| Formula | Symmetry | Functional | Remark | ω_max(Γ) [cm^-1] |
|---|---|---|---|---|
| In3GaNAs3 | Pmm2 | PET-OMAD-S (machine-learned potential) | without LO-TO splitting | 396 |
| Ga3BP3Sb | Pmm2 | DFT (LDA) | without LO-TO splitting | 574 |